At the HSE06@PBE level, Na6AsPSe8 (P-4, #81) (-0.75% (001) biaxial strain) shows a theoretical minimum direct band gap of 1.490 eV.
According to MACE-MPA-0 (machine-learned potential), ZnSb2 (Pa-3, #205) has a lowest Γ-point phonon frequency excluding acoustic modes (imaginary reported as negative) of 10.62 cm^-1.